Compound; Symmetry; Case; Theory; Wavenumber of the lowest-lying optical phonon at the Brillouin zone centre (negative if imaginary) [cm⁻¹]
Ti2Ag; I4/mmm, tetragonal; [001] axis strained uniaxially by -1%; SevenNet-l3i5 (machine-learned potential); 107.5